DFT results

Calculations on NaTaO$_{3}$ (perovskite) ((111)-oriented film under -2% biaxial strain, space group P21/c, pseudocubic axes with a ≤ b ≤ c, single domain, 0 K, constant strain) with GGA-PBEsol (remark: the same calculation in r2SCAN+rVV10 missed its lab check; the soft mode is very sensitive to the pseudopotentials) yield a permittivity between fields of ±1 MV/cm (normal to the film) of 132, a polarization induced by 1 MV/cm (normal to the film) of 11.61 μC/cm² and an energy density stored at 1 MV/cm (normal to the film) of 5.53 J/cm³.